Computed values

(HF)(H2O)(C2H5OH) / counterpoise-corrected MP2/CBS with CCSD(T) correction for pairs and strains / binding energy per molecule: 26.0 kJ/mol